## C7H3BrN4 (#4), at 1.5 GPa
rVV10 results
remark: doubtful: the cell isn't fully relaxed
electron effective mass: 3.10 m_e

## CaSnSb2O8 (#65)
r2SCAN results
electron effective mass: 0.27 m_e